Within r2SCAN, Sn3P4 [P-43m] (on the lattice of Ge3P4) is found to have a mean distance to the nearest neighbour of 2.459 Å and a mean distance from the Sn site to its 4 nearest neighbours of 2.459 Å. B8 MgTe was studied in HSE06, where its lattice constant a equals 4.196 Å, its lattice constant c equals 6.830 Å, its density equals 4.844 g/cm³, its mean distance to the nearest neighbour equals 2.964 Å, its shortest distance from Te to its first shell of neighbours equals 2.964 Å and its longest distance from Te to its first shell of neighbours equals 2.964 Å. In the lab, MgTe (wurtzite, P63mc) shows a density of 3.85 g/cm³. Mn2CaP2 [#139] (ferromagnetic) was studied in LDA, where its magnetic moment equals 0.35 μB/atom. Sc2YO3 [#164] was studied in MACE-MPA-0 (machine-learned potential), where its shear modulus (Hill average) equals 88.43 GPa, its Young's modulus (Hill average) equals 227.5 GPa, its elastic constant C11 equals 325.5 GPa, its elastic constant C12 equals 125.0 GPa, its elastic constant C13 equals 120.8 GPa and its elastic constant C33 equals 233.9 GPa.